Computed values

Crystal; Case; Method; Remark; Bader electron transfer from the defect to the electrode; Atoms-in-molecules (AIM) net charge on the carbon atom [e]; Shortest bond length of the C atom, to O [angstrom]
C on O's site in a stack of amorphous HfO2 between TiN(001) electrodes with 5.2 more O per nm²; in the a-HfO2 dielectric, 8.1 Å from the terminating plane of the electrode at interface 1, first shell of 4 Hf, density per area 8.6×10¹³ cm⁻²; r2SCAN; "one site in one model; the defect moves or rebonds away from this site; includes another atom's leaving its site"; 1.47; 1.21; 1.31